With optPBE-vdW, we obtain for the neutral nickel vacancy in UNi₂P₂ [I4/mmm] (25-atom supercell, referenced to the pure elements) (remark: doubtful: it includes the strain energy of another functional's geometry) a defect formation energy of 0.5 eV.

Calculations on the (110) face of PtNiAl₂ [Fm-3m] (slab thickness = 8.4 Å) with HSE06 hybrid DFT yield a work function of 4.9 eV.

Calculations on the (110) face of Nb₄Ru₅Zn [P4/mmm] (slab thickness = 8.9 Å) with vdW-DF2 yield a work function of 4.7 eV.

Calculations on the (11-20) face of LaRuCo₂ [R3m] (slab thickness = 6.2 Å) with HSE06 hybrid DFT yield a work function of 3.3 eV.